Relaxed structures from a DFT study of an adatom of H on free-standing monolayer WSi2N4

They can include metastable forms and reference structures, such as a clean host or a free molecule. Learned potentials proposed many of the starting structures, and made any amorphous part.

A slab (HN144Si72W36, charge +2, net moment 1 μB), relaxed in r2SCAN+rVV10:
253
Lattice="17.354 0 0 -8.677 15.029 0 0 0 23" pbc="T T F"
N 1.447 0.835 7.484
N 4.338 0.835 7.489
N 7.231 0.835 7.489
N 10.123 0.835 7.489
N 13.015 0.835 7.484
N 15.908 0.835 7.483
N 0 3.341 7.484
N 2.893 3.34 7.488
N 5.785 3.34 7.49
N 8.677 3.34 7.49
N 11.569 3.34 7.488
N 14.461 3.341 7.484
N -1.446 5.846 7.486
N 1.446 5.845 7.489
N 4.339 5.845 7.49
N 7.231 5.845 7.49
N 10.123 5.845 7.49
N 13.015 5.845 7.489
N -2.893 8.35 7.489
N 0 8.35 7.489
N 2.893 8.349 7.49
N 5.785 8.349 7.49
N 8.677 8.349 7.49
N 11.569 8.349 7.49
N -4.339 10.854 7.488
N -1.446 10.854 7.489
N 1.446 10.854 7.488
N 4.339 10.854 7.489
N 7.231 10.854 7.487
N 10.123 10.854 7.489
N -5.784 13.359 7.485
N -2.892 13.359 7.488
N 0 13.359 7.488
N 2.892 13.359 7.485
N 5.784 13.359 7.483
N 8.677 13.359 7.483
Si 0.001 1.671 7.957
Si 2.893 1.671 7.964
Si 5.785 1.67 7.967
Si 8.677 1.671 7.967
Si 11.569 1.671 7.963
Si 14.461 1.671 7.957
Si -1.446 4.176 7.959
Si 1.447 4.175 7.964
Si 4.339 4.175 7.967
Si 7.231 4.175 7.968
Si 10.123 4.175 7.967
Si 13.015 4.175 7.964
Si -2.893 6.68 7.965
Si 0 6.68 7.965
Si 2.893 6.68 7.967
Si 5.785 6.68 7.968
Si 8.677 6.68 7.968
Si 11.569 6.68 7.967
Si -4.339 9.184 7.967
Si -1.446 9.185 7.966
Si 1.446 9.184 7.967
Si 4.339 9.184 7.967
Si 7.231 9.184 7.967
Si 10.123 9.184 7.967
Si -5.784 11.689 7.965
Si -2.892 11.689 7.966
Si 0 11.689 7.966
Si 2.892 11.689 7.965
Si 5.785 11.689 7.963
Si 8.677 11.689 7.963
Si -7.23 14.194 7.958
Si -4.338 14.194 7.965
Si -1.446 14.194 7.966
Si 1.446 14.194 7.965
Si 4.337 14.194 7.958
Si 7.231 14.193 7.957
N 0.001 1.671 9.702
N 2.89 1.672 9.708
N 5.784 1.671 9.709
N 8.678 1.671 9.709
N 11.571 1.672 9.708
N 14.46 1.671 9.702
N -1.446 4.175 9.703
N 1.447 4.172 9.708
N 4.338 4.174 9.71
N 7.231 4.175 9.71
N 10.124 4.174 9.709
N 13.015 4.172 9.708
N -2.893 6.678 9.708
N 0 6.679 9.708
N 2.893 6.679 9.709
N 5.785 6.68 9.71
N 8.677 6.68 9.71
N 11.569 6.679 9.709
N -4.339 9.184 9.709
N -1.446 9.184 9.708
N 1.447 9.184 9.709
N 4.34 9.185 9.709
N 7.231 9.185 9.709
N 10.122 9.185 9.709
N -5.786 11.689 9.707
N -2.893 11.689 9.708
N 0 11.69 9.708
N 2.893 11.69 9.707
N 5.787 11.69 9.708
N 8.674 11.69 9.707
N -7.231 14.194 9.702
N -4.339 14.195 9.707
N -1.446 14.195 9.708
N 1.447 14.195 9.707
N 4.338 14.194 9.702
N 7.231 14.193 9.701
W 0.003 -0.001 10.942
W 14.459 -0.001 10.943
W -1.446 2.508 10.943
W 2.893 0.001 10.953
W 5.784 0.001 10.955
W 8.677 0.001 10.955
W 11.569 0.001 10.953
W 1.447 2.505 10.955
W 4.338 2.505 10.956
W 7.231 2.505 10.956
W 10.123 2.505 10.956
W 13.015 2.505 10.955
W -2.893 5.01 10.953
W 0.001 5.01 10.953
W 2.893 5.01 10.956
W 5.785 5.01 10.956
W 8.677 5.01 10.956
W 11.569 5.01 10.956
W -4.339 7.514 10.955
W -1.446 7.514 10.954
W 1.446 7.514 10.955
W 4.339 7.514 10.956
W 7.231 7.514 10.956
W 10.123 7.514 10.956
W -5.785 10.019 10.955
W -2.893 10.019 10.954
W 0 10.019 10.954
W 2.893 10.019 10.955
W 5.785 10.019 10.956
W 8.677 10.019 10.956
W -7.231 12.524 10.953
W -4.339 12.524 10.954
W -1.446 12.525 10.954
W 1.447 12.525 10.954
W 4.339 12.524 10.953
W 7.231 12.524 10.955
N -0.022 1.657 12.201
N 2.89 1.668 12.205
N 5.784 1.67 12.203
N 8.678 1.67 12.203
N 11.571 1.668 12.205
N 14.484 1.657 12.202
N -1.446 4.171 12.199
N 1.444 4.174 12.206
N 4.338 4.174 12.204
N 7.231 4.175 12.204
N 10.124 4.174 12.204
N 13.018 4.174 12.206
N -2.892 6.678 12.202
N 0 6.678 12.202
N 2.892 6.679 12.204
N 5.785 6.68 12.204
N 8.677 6.68 12.204
N 11.57 6.679 12.203
N -4.339 9.184 12.202
N -1.446 9.184 12.201
N 1.446 9.184 12.202
N 4.338 9.185 12.203
N 7.231 9.185 12.204
N 10.123 9.185 12.203
N -5.786 11.69 12.202
N -2.893 11.69 12.201
N 0 11.69 12.201
N 2.894 11.69 12.202
N 5.784 11.691 12.205
N 8.677 11.691 12.205
N -7.235 14.196 12.199
N -4.34 14.195 12.202
N -1.446 14.194 12.202
N 1.448 14.195 12.202
N 4.342 14.196 12.199
N 7.231 14.22 12.201
Si 0.072 1.712 13.897
Si 2.911 1.674 13.942
Si 5.789 1.671 13.942
Si 8.673 1.671 13.942
Si 11.551 1.674 13.942
Si 14.39 1.711 13.898
Si -1.446 4.186 13.93
Si 1.459 4.189 13.942
Si 4.343 4.178 13.943
Si 7.231 4.176 13.943
Si 10.118 4.178 13.943
Si 13.003 4.189 13.942
Si -2.893 6.684 13.941
Si 0.001 6.684 13.941
Si 2.895 6.683 13.943
Si 5.785 6.679 13.943
Si 8.676 6.679 13.943
Si 11.567 6.683 13.942
Si -4.338 9.185 13.941
Si -1.446 9.186 13.94
Si 1.445 9.185 13.941
Si 4.337 9.18 13.943
Si 7.231 9.178 13.943
Si 10.125 9.18 13.942
Si -5.781 11.686 13.94
Si -2.891 11.688 13.94
Si -0.001 11.689 13.94
Si 2.889 11.686 13.94
Si 5.778 11.67 13.942
Si 8.683 11.67 13.942
Si 7.231 14.109 13.896
Si -7.221 14.188 13.929
Si -4.334 14.192 13.94
Si -1.446 14.193 13.941
Si 1.442 14.192 13.94
Si 4.329 14.188 13.93
N 1.45 0.835 14.428
N 4.343 0.833 14.427
N 7.231 0.834 14.424
N 10.119 0.833 14.427
N 13.012 0.834 14.428
N 0.001 3.343 14.429
N 2.894 3.341 14.428
N 5.785 3.339 14.425
N 8.676 3.339 14.425
N 11.568 3.341 14.427
N 14.46 3.343 14.429
N -1.446 5.844 14.424
N 1.446 5.849 14.428
N 4.338 5.845 14.425
N 7.231 5.845 14.425
N 10.123 5.845 14.425
N 13.015 5.849 14.427
N 5.784 8.349 14.425
N 8.678 8.349 14.425
N 11.571 8.35 14.424
N -2.892 8.35 14.423
N -0.001 8.35 14.423
N 2.891 8.35 14.425
N -4.337 10.854 14.423
N -1.446 10.854 14.422
N 1.445 10.854 14.423
N 4.334 10.851 14.427
N 7.231 10.852 14.428
N 10.127 10.851 14.427
N -5.785 13.359 14.423
N -2.892 13.358 14.423
N 0 13.358 14.423
N 2.893 13.359 14.423
N 5.783 13.355 14.428
N 8.679 13.356 14.428
N 15.908 0.834 14.488
H 15.909 0.831 15.517

A slab (HN144Si72W36, charge +1), relaxed in r2SCAN+rVV10:
253
Lattice="17.354 0 0 -8.677 15.029 0 0 0 23" pbc="T T F"
N 1.447 0.835 7.482
N 4.339 0.835 7.486
N 7.231 0.835 7.487
N 10.123 0.835 7.486
N 13.014 0.835 7.482
N 15.908 0.835 7.481
N 0.001 3.341 7.482
N 2.893 3.34 7.486
N 5.785 3.34 7.487
N 8.677 3.34 7.487
N 11.569 3.34 7.486
N 14.461 3.341 7.482
N -1.446 5.846 7.483
N 1.447 5.845 7.486
N 4.339 5.845 7.487
N 7.231 5.845 7.487
N 10.123 5.845 7.487
N 13.015 5.845 7.486
N -2.893 8.35 7.486
N 0 8.35 7.486
N 2.893 8.349 7.487
N 5.785 8.349 7.487
N 8.677 8.349 7.487
N 11.569 8.349 7.487
N -4.338 10.854 7.485
N -1.446 10.854 7.485
N 1.446 10.854 7.485
N 4.339 10.854 7.486
N 7.231 10.854 7.486
N 10.123 10.854 7.486
N -5.784 13.359 7.483
N -2.892 13.359 7.485
N 0 13.359 7.485
N 2.891 13.359 7.483
N 5.784 13.358 7.482
N 8.678 13.358 7.482
Si 0.001 1.671 7.963
Si 2.894 1.671 7.969
Si 5.785 1.671 7.972
Si 8.676 1.671 7.972
Si 11.568 1.671 7.969
Si 14.461 1.671 7.963
Si -1.446 4.177 7.965
Si 1.447 4.176 7.969
Si 4.339 4.175 7.972
Si 7.231 4.175 7.973
Si 10.122 4.175 7.972
Si 13.014 4.176 7.969
Si -2.893 6.681 7.97
Si 0 6.681 7.97
Si 2.893 6.68 7.972
Si 5.785 6.679 7.973
Si 8.677 6.679 7.973
Si 11.568 6.68 7.972
Si -4.339 9.184 7.972
Si -1.446 9.185 7.971
Si 1.446 9.184 7.972
Si 4.339 9.184 7.972
Si 7.231 9.183 7.972
Si 10.123 9.184 7.972
Si -5.784 11.688 7.97
Si -2.892 11.689 7.971
Si 0 11.689 7.971
Si 2.892 11.688 7.97
Si 5.785 11.688 7.969
Si 8.677 11.688 7.969
Si -7.229 14.193 7.965
Si -4.337 14.194 7.97
Si -1.446 14.194 7.972
Si 1.445 14.194 7.97
Si 4.337 14.193 7.965
Si 7.231 14.193 7.963
N 0.002 1.671 9.703
N 2.891 1.672 9.709
N 5.784 1.671 9.71
N 8.677 1.671 9.71
N 11.571 1.672 9.709
N 14.46 1.671 9.703
N -1.446 4.176 9.704
N 1.447 4.173 9.709
N 4.338 4.175 9.711
N 7.231 4.175 9.711
N 10.124 4.175 9.711
N 13.014 4.173 9.709
N -2.893 6.679 9.709
N 0 6.679 9.709
N 2.893 6.679 9.71
N 5.785 6.68 9.711
N 8.677 6.68 9.711
N 11.569 6.679 9.71
N -4.339 9.184 9.709
N -1.446 9.184 9.709
N 1.447 9.184 9.709
N 4.339 9.184 9.71
N 7.231 9.185 9.711
N 10.122 9.184 9.71
N -5.785 11.689 9.709
N -2.893 11.689 9.709
N 0 11.689 9.709
N 2.893 11.689 9.709
N 5.787 11.689 9.709
N 8.675 11.689 9.709
N -7.23 14.194 9.704
N -4.339 14.195 9.709
N -1.446 14.195 9.709
N 1.446 14.195 9.709
N 4.338 14.194 9.704
N 7.231 14.192 9.703
W -1.446 2.508 10.946
W -8.674 15.027 10.946
W 5.782 15.027 10.946
W 2.893 0 10.957
W 5.785 0 10.959
W 8.677 0 10.959
W 11.568 0 10.957
W 1.447 2.506 10.959
W 4.339 2.505 10.961
W 7.231 2.505 10.96
W 10.123 2.505 10.961
W 13.014 2.506 10.959
W -2.893 5.011 10.957
W 0.001 5.011 10.957
W 2.893 5.01 10.961
W 5.785 5.01 10.961
W 8.677 5.01 10.961
W 11.569 5.01 10.961
W -4.339 7.515 10.959
W -1.446 7.515 10.959
W 1.447 7.515 10.959
W 4.339 7.514 10.961
W 7.231 7.514 10.961
W 10.123 7.514 10.961
W -5.785 10.019 10.959
W -2.892 10.019 10.959
W 0 10.019 10.959
W 2.892 10.019 10.959
W 5.785 10.019 10.961
W 8.677 10.019 10.961
W -7.231 12.523 10.957
W -4.338 12.524 10.959
W -1.446 12.524 10.959
W 1.446 12.524 10.959
W 4.338 12.523 10.957
W 7.231 12.523 10.959
N -0.021 1.658 12.206
N 2.891 1.668 12.212
N 5.784 1.67 12.211
N 8.677 1.67 12.211
N 11.571 1.668 12.212
N 14.483 1.658 12.206
N -1.446 4.171 12.205
N 1.444 4.174 12.212
N 4.338 4.174 12.212
N 7.231 4.175 12.212
N 10.124 4.174 12.212
N 13.018 4.174 12.212
N -2.892 6.678 12.21
N 0 6.678 12.21
N 2.892 6.679 12.211
N 5.785 6.68 12.212
N 8.677 6.68 12.212
N 11.57 6.679 12.211
N -4.339 9.184 12.21
N -1.446 9.184 12.209
N 1.446 9.184 12.21
N 4.339 9.185 12.211
N 7.231 9.185 12.212
N 10.123 9.185 12.211
N -5.786 11.69 12.21
N -2.893 11.689 12.209
N 0 11.689 12.209
N 2.893 11.69 12.209
N 5.784 11.691 12.212
N 8.678 11.691 12.212
N -7.234 14.196 12.205
N -4.34 14.195 12.21
N -1.446 14.194 12.21
N 1.447 14.195 12.209
N 4.342 14.196 12.205
N 7.231 14.219 12.206
Si 0.074 1.712 13.898
Si 2.912 1.674 13.945
Si 5.789 1.671 13.946
Si 8.672 1.671 13.946
Si 11.55 1.674 13.944
Si 14.388 1.712 13.898
Si -1.446 4.187 13.933
Si 1.46 4.19 13.945
Si 4.344 4.178 13.946
Si 7.231 4.176 13.947
Si 10.117 4.178 13.946
Si 13.002 4.19 13.945
Si -2.893 6.685 13.944
Si 0.001 6.685 13.944
Si 2.895 6.683 13.946
Si 5.786 6.679 13.947
Si 8.676 6.679 13.947
Si 11.566 6.683 13.946
Si -4.338 9.185 13.945
Si -1.446 9.186 13.944
Si 1.446 9.185 13.945
Si 4.337 9.18 13.946
Si 7.231 9.178 13.946
Si 10.125 9.18 13.946
Si -5.781 11.686 13.943
Si -2.891 11.688 13.944
Si -0.001 11.688 13.944
Si 2.889 11.686 13.943
Si 5.779 11.67 13.945
Si 8.683 11.67 13.945
Si 7.231 14.109 13.898
Si -7.221 14.188 13.932
Si -4.334 14.192 13.944
Si -1.446 14.193 13.945
Si 1.441 14.192 13.943
Si 4.328 14.188 13.933
N 1.45 0.835 14.438
N 4.343 0.833 14.438
N 7.231 0.834 14.436
N 10.119 0.833 14.438
N 13.012 0.835 14.438
N 0.002 3.343 14.438
N 2.894 3.341 14.438
N 5.786 3.34 14.437
N 8.676 3.34 14.437
N 11.568 3.341 14.438
N 14.46 3.343 14.438
N -1.446 5.844 14.434
N 1.447 5.849 14.438
N 4.339 5.846 14.437
N 7.231 5.845 14.437
N 10.123 5.845 14.437
N 13.015 5.849 14.438
N 5.784 8.349 14.437
N 8.678 8.349 14.437
N -2.892 8.35 14.435
N -0.001 8.35 14.435
N 2.891 8.35 14.436
N 11.57 8.35 14.436
N -4.338 10.855 14.435
N -1.446 10.854 14.434
N 1.445 10.855 14.435
N 4.335 10.851 14.438
N 7.231 10.852 14.438
N 10.127 10.851 14.438
N -5.785 13.36 14.434
N -2.892 13.358 14.435
N 0 13.358 14.435
N 2.893 13.36 14.434
N 5.783 13.356 14.438
N 8.679 13.356 14.438
N 15.908 0.835 14.491
H 15.908 0.834 15.519

A slab (HN144Si72W36, net moment 1 μB), relaxed in r2SCAN+rVV10:
253
Lattice="17.354 0 0 -8.677 15.029 0 0 0 23" pbc="T T F"
N 1.446 0.835 7.01
N 4.338 0.835 7.012
N 7.231 0.836 7.011
N 10.123 0.835 7.012
N 13.016 0.835 7.01
N 15.908 0.841 6.99
N 0 3.341 7.009
N 2.892 3.339 7.012
N 5.785 3.34 7.011
N 8.677 3.34 7.011
N 11.569 3.339 7.012
N 14.461 3.341 7.009
N -1.446 5.846 7.007
N 1.446 5.845 7.01
N 4.339 5.844 7.011
N 7.231 5.844 7.011
N 10.122 5.844 7.011
N 13.015 5.845 7.01
N -2.893 8.349 7.007
N 0 8.349 7.007
N 2.892 8.349 7.01
N 5.785 8.35 7.012
N 8.676 8.35 7.012
N 11.569 8.349 7.01
N -4.338 10.854 7.007
N -1.446 10.854 7.007
N 1.445 10.854 7.007
N 4.337 10.853 7.009
N 7.231 10.855 7.01
N 10.124 10.853 7.009
N -5.783 13.359 7.009
N -2.892 13.36 7.01
N 0 13.36 7.01
N 2.89 13.359 7.009
N 5.779 13.356 6.99
N 8.682 13.356 6.99
Si -0.002 1.67 7.501
Si 2.89 1.669 7.505
Si 5.784 1.67 7.504
Si 8.677 1.67 7.504
Si 11.571 1.669 7.505
Si 14.463 1.67 7.501
Si -1.446 4.176 7.5
Si 1.446 4.175 7.503
Si 4.338 4.174 7.504
Si 7.231 4.175 7.504
Si 10.123 4.174 7.504
Si 13.016 4.175 7.503
Si -2.893 6.68 7.501
Si 0 6.68 7.501
Si 2.892 6.679 7.503
Si 5.785 6.68 7.504
Si 8.676 6.68 7.504
Si 11.569 6.679 7.503
Si -4.338 9.184 7.501
Si -1.446 9.184 7.5
Si 1.446 9.184 7.501
Si 4.338 9.185 7.503
Si 7.231 9.186 7.505
Si 10.123 9.185 7.503
Si -5.784 11.689 7.501
Si -2.892 11.689 7.501
Si 0 11.689 7.501
Si 2.891 11.689 7.501
Si 5.783 11.691 7.501
Si 8.678 11.691 7.501
Si -7.232 14.193 7.501
Si -4.339 14.194 7.503
Si -1.446 14.194 7.503
Si 1.446 14.194 7.503
Si 4.339 14.192 7.501
Si 7.231 14.194 7.466
N -0.003 1.674 9.236
N 2.889 1.668 9.24
N 5.784 1.67 9.239
N 8.678 1.67 9.239
N 11.572 1.668 9.24
N 14.464 1.674 9.236
N -1.446 4.179 9.235
N 1.446 4.175 9.238
N 4.338 4.174 9.238
N 7.231 4.175 9.239
N 10.123 4.174 9.238
N 13.016 4.175 9.238
N -2.892 6.681 9.235
N 0 6.681 9.235
N 2.892 6.68 9.237
N 5.785 6.68 9.238
N 8.676 6.68 9.238
N 11.569 6.68 9.237
N -4.337 9.184 9.235
N -1.446 9.184 9.235
N 1.444 9.184 9.235
N 4.338 9.185 9.238
N 7.231 9.188 9.24
N 10.123 9.185 9.238
N -5.781 11.687 9.235
N -2.891 11.688 9.235
N -0.002 11.688 9.235
N 2.888 11.687 9.235
N 5.779 11.69 9.236
N 8.682 11.69 9.236
N -7.229 14.189 9.236
N -4.339 14.194 9.238
N -1.446 14.194 9.237
N 1.446 14.194 9.238
N 4.336 14.189 9.236
N 7.231 14.194 9.19
W 5.785 0 10.487
W 8.677 0 10.487
W -1.446 2.51 10.484
W 1.441 2.505 10.487
W 4.335 2.503 10.488
W 7.231 2.504 10.488
W 10.126 2.503 10.488
W 13.02 2.505 10.487
W -2.892 5.012 10.485
W 0 5.012 10.485
W 2.892 5.01 10.486
W 5.784 5.01 10.488
W 8.677 5.01 10.488
W 11.569 5.01 10.487
W -4.338 7.515 10.486
W -1.446 7.516 10.485
W 1.445 7.515 10.486
W 4.338 7.514 10.487
W 7.231 7.518 10.488
W 10.123 7.514 10.487
W -5.783 10.018 10.485
W -2.892 10.019 10.485
W -0.001 10.019 10.485
W 2.89 10.018 10.485
W 5.782 10.024 10.487
W 8.679 10.024 10.487
W -7.227 12.522 10.484
W -4.337 12.523 10.485
W -1.446 12.523 10.486
W 1.444 12.523 10.485
W 4.334 12.522 10.484
W 7.231 12.549 10.478
W -5.787 15.025 10.487
W 2.895 15.024 10.487
W 5.806 15.017 10.478
W 8.656 15.017 10.478
N 7.231 14.194 11.631
N -0.012 1.664 11.734
N 2.886 1.667 11.736
N 5.783 1.669 11.737
N 8.678 1.669 11.737
N 11.575 1.667 11.736
N 14.474 1.664 11.733
N -1.446 4.179 11.732
N 1.445 4.176 11.733
N 4.337 4.174 11.737
N 7.231 4.175 11.738
N 10.124 4.174 11.737
N 13.016 4.176 11.733
N -2.892 6.681 11.735
N -0.001 6.681 11.735
N 2.892 6.68 11.736
N 5.784 6.681 11.737
N 8.677 6.681 11.737
N 11.57 6.68 11.736
N -4.337 9.184 11.735
N -1.446 9.184 11.736
N 1.445 9.184 11.735
N 4.337 9.184 11.733
N 7.231 9.191 11.736
N 10.124 9.184 11.733
N -5.781 11.687 11.732
N -2.892 11.688 11.735
N -0.001 11.688 11.735
N 2.888 11.687 11.732
N 5.784 11.703 11.734
N 8.677 11.703 11.733
N -7.243 14.187 11.734
N -4.338 14.193 11.733
N -1.446 14.194 11.736
N 1.445 14.193 11.733
N 4.35 14.187 11.734
Si -0.016 1.647 13.468
Si 14.477 1.647 13.468
Si 2.884 1.666 13.472
Si 5.782 1.669 13.472
Si 8.679 1.669 13.472
Si 11.577 1.665 13.472
Si -1.446 4.169 13.469
Si 1.441 4.17 13.468
Si 4.336 4.173 13.472
Si 7.231 4.175 13.473
Si 10.125 4.173 13.472
Si 13.02 4.17 13.468
Si -2.892 6.678 13.471
Si -0.001 6.678 13.471
Si 2.892 6.68 13.471
Si 5.784 6.682 13.472
Si 8.677 6.682 13.472
Si 11.57 6.68 13.471
Si -4.34 9.186 13.471
Si -1.446 9.184 13.471
Si 1.447 9.186 13.471
Si 4.34 9.191 13.468
Si 7.231 9.193 13.472
Si 10.121 9.191 13.468
Si -5.79 11.693 13.469
Si -2.894 11.69 13.471
Si 0.001 11.69 13.471
Si 2.898 11.692 13.469
Si 5.797 11.715 13.468
Si 8.664 11.715 13.468
Si -7.26 14.192 13.468
Si -4.345 14.193 13.468
Si -1.446 14.194 13.471
Si 1.453 14.193 13.468
Si 4.367 14.192 13.468
N 1.438 0.831 13.964
N 4.335 0.834 13.962
N 7.231 0.835 13.963
N 10.126 0.834 13.962
N 13.023 0.831 13.964
N 15.907 0.851 14.031
N -0.001 3.332 13.951
N 2.89 3.337 13.961
N 5.784 3.339 13.964
N 8.678 3.339 13.964
N 11.572 3.337 13.961
N 14.462 3.332 13.951
N -1.446 5.842 13.962
N 1.446 5.842 13.961
N 4.338 5.845 13.963
N 7.231 5.845 13.964
N 10.123 5.845 13.963
N 13.016 5.842 13.961
N -2.893 8.349 13.962
N 0 8.349 13.962
N 2.894 8.351 13.961
N 5.785 8.353 13.962
N 8.676 8.353 13.961
N 11.567 8.351 13.961
N -4.341 10.856 13.961
N -1.446 10.855 13.962
N 1.448 10.856 13.962
N 4.345 10.859 13.951
N 7.23 10.863 13.964
N 10.116 10.859 13.951
N -5.792 13.363 13.951
N -2.895 13.36 13.961
N 0.002 13.36 13.961
N 2.9 13.363 13.951
N 5.771 13.351 14.031
N 8.69 13.352 14.031
Si 7.23 14.194 14.536
H 7.23 14.194 16.01

A slab (HN144Si72W36, net moment 1 μB), relaxed in r2SCAN+rVV10:
253
Lattice="17.354 0 0 -8.677 15.029 0 0 0 23" pbc="T T F"
N 1.447 0.835 7.486
N 4.339 0.835 7.491
N 7.231 0.835 7.491
N 10.123 0.835 7.491
N 13.014 0.835 7.486
N 15.908 0.835 7.485
N 0.001 3.341 7.486
N 2.893 3.34 7.49
N 5.785 3.34 7.491
N 8.677 3.34 7.491
N 11.569 3.34 7.49
N 14.461 3.341 7.486
N -1.446 5.846 7.488
N 1.447 5.845 7.491
N 4.339 5.845 7.491
N 7.231 5.845 7.491
N 10.123 5.845 7.491
N 13.015 5.845 7.491
N -2.893 8.35 7.49
N 0 8.35 7.49
N 2.893 8.349 7.491
N 5.785 8.349 7.491
N 8.677 8.349 7.491
N 11.569 8.349 7.491
N -4.338 10.854 7.49
N -1.446 10.854 7.49
N 1.446 10.854 7.49
N 4.339 10.854 7.491
N 7.231 10.854 7.49
N 10.123 10.854 7.491
N -5.783 13.358 7.487
N -2.892 13.359 7.49
N 0 13.359 7.49
N 2.891 13.358 7.488
N 5.784 13.358 7.486
N 8.678 13.358 7.486
Si 0.001 1.671 7.975
Si 2.894 1.67 7.982
Si 5.785 1.67 7.985
Si 8.676 1.67 7.985
Si 11.568 1.67 7.982
Si 14.461 1.671 7.975
Si -1.446 4.177 7.977
Si 1.447 4.176 7.982
Si 4.339 4.175 7.985
Si 7.231 4.175 7.986
Si 10.122 4.175 7.985
Si 13.015 4.176 7.982
Si -2.893 6.681 7.983
Si 0 6.681 7.983
Si 2.893 6.68 7.985
Si 5.785 6.679 7.986
Si 8.677 6.679 7.986
Si 11.569 6.68 7.985
Si -4.339 9.184 7.985
Si -1.446 9.185 7.984
Si 1.446 9.184 7.984
Si 4.339 9.184 7.985
Si 7.231 9.183 7.985
Si 10.123 9.184 7.985
Si -5.784 11.688 7.983
Si -2.892 11.689 7.984
Si 0 11.689 7.984
Si 2.892 11.688 7.983
Si 5.785 11.688 7.982
Si 8.677 11.688 7.982
Si -7.229 14.193 7.977
Si -4.337 14.194 7.983
Si -1.446 14.194 7.984
Si 1.445 14.194 7.983
Si 4.337 14.193 7.976
Si 7.231 14.193 7.975
N 0.004 1.673 9.711
N 2.89 1.673 9.717
N 5.785 1.669 9.719
N 8.678 1.672 9.719
N 11.569 1.672 9.718
N 14.46 1.67 9.71
N -1.447 4.178 9.712
N 1.448 4.172 9.717
N 4.339 4.176 9.719
N 7.229 4.175 9.719
N 10.124 4.173 9.719
N 13.016 4.175 9.718
N -2.892 6.678 9.717
N 0.001 6.681 9.717
N 2.891 6.68 9.719
N 5.785 6.678 9.719
N 8.678 6.681 9.719
N 11.568 6.68 9.719
N -4.338 9.185 9.718
N -1.448 9.185 9.718
N 1.447 9.183 9.718
N 4.34 9.185 9.719
N 7.229 9.185 9.719
N 10.123 9.183 9.719
N -5.786 11.689 9.717
N -2.892 11.688 9.717
N 0.001 11.69 9.717
N 2.891 11.689 9.717
N 5.787 11.688 9.718
N 8.676 11.69 9.718
N -7.229 14.192 9.712
N -4.337 14.195 9.717
N -1.448 14.195 9.718
N 1.446 14.193 9.717
N 4.338 14.194 9.712
N 7.229 14.192 9.711
W 2.894 0.001 10.964
W 5.785 0 10.966
W 8.676 0 10.966
W 11.568 0 10.964
W -1.446 2.509 10.952
W 1.448 2.506 10.965
W 4.339 2.505 10.968
W 7.231 2.505 10.968
W 10.122 2.505 10.967
W 13.014 2.506 10.965
W -2.893 5.011 10.964
W 0.001 5.011 10.964
W 2.893 5.01 10.968
W 5.785 5.01 10.968
W 8.677 5.01 10.968
W 11.569 5.01 10.968
W -4.338 7.515 10.967
W -1.446 7.515 10.966
W 1.446 7.515 10.967
W 4.339 7.514 10.968
W 7.231 7.514 10.968
W 10.123 7.514 10.968
W -5.784 10.019 10.966
W -2.892 10.019 10.966
W 0 10.019 10.966
W 2.892 10.019 10.966
W 5.785 10.018 10.968
W 8.677 10.018 10.968
W -7.23 12.523 10.964
W -4.338 12.524 10.966
W -1.446 12.524 10.966
W 1.446 12.524 10.966
W 4.338 12.523 10.964
W 7.231 12.523 10.965
W -8.673 15.027 10.951
W 5.781 15.027 10.952
N -0.019 1.659 12.208
N 2.889 1.669 12.217
N 5.785 1.668 12.217
N 8.678 1.67 12.217
N 11.569 1.669 12.217
N 14.483 1.656 12.209
N -1.447 4.172 12.21
N 1.444 4.173 12.218
N 4.339 4.176 12.217
N 7.229 4.175 12.217
N 10.124 4.173 12.217
N 13.019 4.176 12.217
N -2.892 6.677 12.215
N 0.001 6.68 12.215
N 2.89 6.68 12.217
N 5.785 6.678 12.217
N 8.678 6.681 12.217
N 11.568 6.68 12.217
N -4.337 9.186 12.216
N -1.448 9.185 12.215
N 1.446 9.183 12.216
N 4.339 9.186 12.217
N 7.229 9.185 12.217
N 10.124 9.183 12.217
N -5.787 11.691 12.215
N -2.892 11.688 12.215
N 0.001 11.69 12.215
N 2.892 11.69 12.215
N 5.784 11.69 12.217
N 8.679 11.692 12.217
N -7.234 14.194 12.21
N -4.338 14.195 12.215
N -1.448 14.194 12.216
N 1.447 14.193 12.215
N 4.343 14.197 12.21
N 7.229 14.22 12.208
Si 0.074 1.713 13.897
Si 2.912 1.674 13.946
Si 5.789 1.671 13.947
Si 8.672 1.671 13.947
Si 11.55 1.674 13.945
Si 14.387 1.713 13.898
Si -1.446 4.187 13.934
Si 1.46 4.19 13.946
Si 4.344 4.178 13.948
Si 7.231 4.176 13.948
Si 10.118 4.178 13.948
Si 13.002 4.19 13.946
Si -2.893 6.685 13.945
Si 0.001 6.685 13.945
Si 2.895 6.683 13.948
Si 5.786 6.679 13.948
Si 8.676 6.679 13.948
Si 11.566 6.683 13.947
Si -4.338 9.185 13.947
Si -1.446 9.186 13.946
Si 1.445 9.185 13.947
Si 4.337 9.18 13.948
Si 7.231 9.178 13.948
Si 10.125 9.18 13.947
Si -5.781 11.686 13.945
Si -2.891 11.689 13.946
Si -0.001 11.688 13.946
Si 2.889 11.686 13.945
Si 5.779 11.67 13.945
Si 8.683 11.67 13.945
Si 7.231 14.107 13.896
Si -7.221 14.189 13.933
Si -4.334 14.192 13.945
Si -1.446 14.193 13.947
Si 1.441 14.192 13.945
Si 4.328 14.188 13.933
N 1.449 0.835 14.447
N 4.342 0.833 14.448
N 7.231 0.834 14.446
N 10.119 0.833 14.448
N 13.012 0.835 14.447
N 0.002 3.343 14.448
N 2.894 3.341 14.448
N 5.785 3.339 14.447
N 8.676 3.339 14.447
N 11.568 3.341 14.448
N 14.46 3.342 14.447
N -1.446 5.844 14.444
N 1.447 5.849 14.448
N 4.339 5.846 14.447
N 7.231 5.845 14.447
N 10.123 5.845 14.447
N 13.015 5.849 14.448
N 5.784 8.349 14.447
N 8.678 8.349 14.446
N -2.892 8.35 14.445
N -0.001 8.35 14.445
N 2.891 8.35 14.446
N 11.57 8.35 14.446
N -4.338 10.855 14.445
N -1.446 10.854 14.444
N 1.445 10.855 14.445
N 4.335 10.852 14.448
N 7.231 10.852 14.447
N 10.127 10.852 14.448
N -5.786 13.36 14.444
N -2.892 13.358 14.444
N 0 13.358 14.445
N 2.893 13.36 14.444
N 5.783 13.356 14.447
N 8.679 13.356 14.446
N 15.908 0.835 14.489
H 15.91 0.833 15.515
